In2PbGeTe2 (Cm)
functional: r2SCAN+D3(BJ)
formation energy referenced to the R-3m phases of InGeTe and InPbTe: -4.512 meV per atom